[WC] WC-type NbN (space group P-6m2) (remark: doubtful: it includes the strain energy of another functional's geometry): E_form = -1.34 eV/atom [measured: NbN (ε, hexagonal, P63/mmc): formation enthalpy -234 kJ/mol]
[r²SCAN] CCaO3 (space group Pnma, orthorhombic), +0.8% isotropic strain within the (001) plane (remark: doubtful): hole eff. mass (directional harmonic avg.) = 2.790 m_0